| crystal | symmetry | system | functional | remark | specific surface energy [J/m²] |
|---|---|---|---|---|---|
| CdTe3 | P-3m1 | (10-10) surface | r²SCAN+D4 | perhaps lowered by a distortion | 0.06 |